First-principles data

- AlN, Ti_Al-Ge_Al pair, charge +1, spin 1/2, about Cs symmetry, nucleus: Al with 4 N at 1.85 to 1.94 Å, 3.19 Å from the atom with the most spin, mean of 2 alike: DD-PBE0 on HSE06 geometries (remark: the isotropic part lacks core polarization) isotropic component of the aluminum-27 hyperfine interaction 4.74 MHz, axial part b of the aluminum-27 hyperfine interaction (A∥ = A_iso + 2b) 0.60 MHz
- α-Al2O3, Si_Al-Cl_O pair, charge -1, spin 1/2, about C1 symmetry, nucleus: Al with 5 O at 1.80 to 1.99 Å and 1 Cl at 2.13 Å, 4.49 Å from the atom with the most spin: PBEsol on HSE06 geometries (remark: the isotropic part lacks core polarization) isotropic component of the aluminum-27 hyperfine interaction 28.1 MHz, axial part b of the aluminum-27 hyperfine interaction (A∥ = A_iso + 2b) 1.48 MHz